Calculated properties

compound	space group	case	method	net magnetic moment of the vacancy supercell relative to the pristine supercell [μ_B]
cubic Ta₈Ba₇O₂₄	Pm3̄m, cubic	neutral vacant O site	DFT (r2SCAN)	0.00
β-lithium orthotantalate	C2/c, monoclinic	neutral vacant Ta site	DFT (r2SCAN)	1
tetragonal BiOSe	I4/mmm, tetragonal	neutral vacant Bi site	DFT (r2SCAN)	0.00
CoZr4(AsO4)6	R-3	neutral O vacancy	r²SCAN+U	0.00
rhombohedral PtLi	R3̄m, rhombohedral	neutral vacant Li site	DFT (r2SCAN)	0.00
trigonal InSbSe	P3m1, trigonal	neutral vacant Sb site	r²SCAN+rVV10	1.04
monoclinic Sr₁₀As₂Se₇	P2₁/c, monoclinic	neutral vacant Se site	DFT (r2SCAN)	0.00
tetragonal NbCsTeO₆	P4₁22, tetragonal	neutral vacant O site	hybrid DFT (HSE06)	0.00
monoclinic Cu₃Ag₃Cs₂Ge₈Si₆S₂₄	P2, monoclinic	neutral vacant Ge site	r²SCAN+rVV10	2
triclinic CuY₂LuO₆	P1̄, triclinic	neutral vacant O site	DFT (r2SCAN)	2
Bi3Co3O11	Pn-3	neutral O vacancy	DFT (r2SCAN)	-1.94
orthorhombic TaZnLiO₄	Imma, orthorhombic	neutral vacant O site	DFT (r2SCAN)	0.00